Calculated properties

atomic oxygen adsorbed as a layer on Ni(111), 0.85 nm² cell by RPBE//rev-vdW-DF2 (remark: not checked against measurements; a forced packing, past saturation) → average formation energy per adsorbate at a coverage of 18.9 nm⁻², relative to gas-phase O2 -0.41 eV
beta-silicon nitride, silicon–nitrogen divacancy (Va_Si–Va_N), on the N site with 3 Si neighbours at a mean 1.73 Å, net spin 2 μB at charge +1 and 1 μB at charge 0 by DD-r2SCAN (remark: the carrier changes its orbital on the way; such barriers missed their lab check, and real ones can be far lower) → Marcus barrier height for hole trapping at the defect with charge 0 0.12 eV